DFT results

Al incorporated on the Si sublattice next to interstitial H in β-silicon nitride in P6_3/m (charge -1, spin 1/2, about Cs symmetry, nucleus: N with 3 Si at 1.73 to 1.75 Å, 2.46 Å from the atom with the most spin) was studied in HSE (remark: this charge is never the stable one), where its isotropic ¹⁴N hyperfine coupling a equals 4.55 MHz, its axial ¹⁴N hyperfine coupling b (A∥ = a + 2b) equals 2.54 MHz, its quadrupole coupling eQVzz/h of ¹⁴N equals -2.33 MHz, its field-gradient asymmetry η equals 0.15, its net spin on the atom (in its Voronoi cell) equals 0.040 electrons and its net s spin on the atom (in its PAW sphere) equals 0.002 electrons.
Within r2SCAN on HSE06 geometries, C incorporated on the N sublattice in c-boron nitride (charge 0, spin 1/2, about C3v symmetry, nucleus: N with 4 B at 1.53 to 1.58 Å, 2.62 Å from the atom with the most spin, mean of 3 alike) (remark: in a test radical the isotropic part was over 25% off the all-electron value) is found to have an isotropic ¹⁴N hyperfine coupling a of 5.21 MHz and an axial ¹⁴N hyperfine coupling b (A∥ = a + 2b) of 2.75 MHz.
Within HSE, an O antisite on the N site next to a Si vacancy in sinoite (disilicon dinitride oxide) (charge -2, spin 1/2, about C1 symmetry, nucleus: N with 2 Si at 1.64 Å, 2.73 Å from the atom with the most spin) is found to have an isotropic ¹⁴N hyperfine coupling a of 37.2 MHz, an axial ¹⁴N hyperfine coupling b (A∥ = a + 2b) of 9.07 MHz, a quadrupole coupling eQVzz/h of ¹⁴N of -1.40 MHz, a field-gradient asymmetry η of 0.52, a net spin on the atom (in its Voronoi cell) of 0.185 electrons and a net s spin on the atom (in its PAW sphere) of 0.015 electrons.
Within HSE, O incorporated on the N sublattice next to interstitial F in gallium nitride (GaN) (charge +1, spin 1/2, about C1 symmetry, nucleus: N with 4 Ga at 1.93 to 1.96 Å, 2.77 Å from the atom with the most spin) (remark: this charge is never the stable one) is found to have an isotropic ¹⁴N hyperfine coupling a of 12.4 MHz, an axial ¹⁴N hyperfine coupling b (A∥ = a + 2b) of 3.95 MHz, a quadrupole coupling eQVzz/h of ¹⁴N of 0.23 MHz, a field-gradient asymmetry η of 0.01, a net spin on the atom (in its Voronoi cell) of 0.071 electrons and a net s spin on the atom (in its PAW sphere) of 0.005 electrons.
Within HSE, As incorporated on the Al sublattice in aluminum nitride (AlN) (charge +1, spin 1/2, about Cs symmetry, nucleus: N with 3 Al at 1.90 to 1.94 Å and 1 As at 1.94 Å, 3.32 Å from the atom with the most spin, mean of 2 alike) (remark: this charge is never the stable one) is found to have an isotropic ¹⁴N hyperfine coupling a of 56.9 MHz, an axial ¹⁴N hyperfine coupling b (A∥ = a + 2b) of 7.77 MHz, a quadrupole coupling eQVzz/h of ¹⁴N of 2.45 MHz, a field-gradient asymmetry η of 0.04, a net spin on the atom (in its Voronoi cell) of 0.157 electrons and a net s spin on the atom (in its PAW sphere) of 0.019 electrons.
N incorporated on the O sublattice next to an O vacancy in monoclinic hafnia (charge 0, spin 1/2, on the O site with 4 Hf at a mean 2.20 Å and the O site with 3 Hf at a mean 2.08 Å, about C1 symmetry, nucleus: N with 4 Hf at 2.08 to 2.20 Å, part of the defect, 4.38 Å from the atom with the most spin) was studied in PBEsol on HSE06 geometries, where its isotropic ¹⁴N hyperfine coupling a equals 3.06 MHz, its axial ¹⁴N hyperfine coupling b (A∥ = a + 2b) equals 1.64 MHz and its net spin on the atom (in its Voronoi cell) equals 0.059 electrons.
Within r2SCAN on HSE06 geometries, As incorporated on the Si sublattice next to N incorporated on the O sublattice in alpha-quartz silica (charge -1, spin 1/2, about C1 symmetry, nucleus: N with 1 Si at 1.64 Å and 1 As at 1.70 Å, part of the defect, 1.7 Å from the atom with the most spin) (remark: this charge is never the stable one; in a test radical the isotropic part was over 25% off the all-electron value) is found to have an isotropic ¹⁴N hyperfine coupling a of 11.4 MHz and an axial ¹⁴N hyperfine coupling b (A∥ = a + 2b) of 6.32 MHz.
Interstitial N in ordered Hf0.5Zr0.5O2 in Pc (polar orthorhombic phase, Hf and Zr in alternate (001) planes, charge -2, spin 1/2, about C1 symmetry, nucleus: N with 1 O at 2.05 Å, 2 Zr at 2.11 to 2.27 Å and 2 Hf at 2.11 to 2.46 Å, part of the defect and with the most spin) was studied in PBEsol on HSE06 geometries (remark: this charge is never the stable one), where its isotropic ¹⁴N hyperfine coupling a equals 15.8 MHz, its axial ¹⁴N hyperfine coupling b (A∥ = a + 2b) equals 27.2 MHz, its quadrupole coupling eQVzz/h of ¹⁴N equals 4.20 MHz and its net spin on the atom (in its Voronoi cell) equals 0.568 electrons.
Interstitial N in zinc oxide (ZnO) (charge +1, spin 1, about Cs symmetry, nucleus: N with 1 O at 1.25 Å and 2 Zn at 2.07 Å, part of the defect and with the most spin) was studied in HSE, where its isotropic ¹⁴N hyperfine coupling a equals 18.7 MHz, its axial ¹⁴N hyperfine coupling b (A∥ = a + 2b) equals -17.0 MHz, its quadrupole coupling eQVzz/h of ¹⁴N equals 1.89 MHz, its field-gradient asymmetry η equals 0.39, its net spin on the atom (in its Voronoi cell) equals 1.159 electrons and its net s spin on the atom (in its PAW sphere) equals 0.027 electrons.
Interstitial N in gallium arsenide (GaAs) (charge 0, spin 1/2, about C2v symmetry, nucleus: N with 1 As at 1.78 Å and 2 Ga at 1.91 to 1.92 Å, part of the defect, 1.78 Å from the atom with the most spin) was studied in r2SCAN on HSE06 geometries (remark: in a test radical the isotropic part was over 25% off the all-electron value), where its isotropic ¹⁴N hyperfine coupling a equals 7.21 MHz and its axial ¹⁴N hyperfine coupling b (A∥ = a + 2b) equals 3.99 MHz.
Interstitial C next to interstitial N in silicon (Si) (charge 0, spin 1/2, about Cs symmetry, nucleus: N with 3 Si at 1.72 to 1.77 Å, part of the defect, 2.56 Å from the atom with the most spin) was studied in PBEsol on HSE06 geometries, where its isotropic ¹⁴N hyperfine coupling a equals -0.67 MHz, its axial ¹⁴N hyperfine coupling b (A∥ = a + 2b) equals 0.12 MHz, its quadrupole coupling eQVzz/h of ¹⁴N equals -1.64 MHz and its net spin on the atom (in its Voronoi cell) equals 0.000 electrons.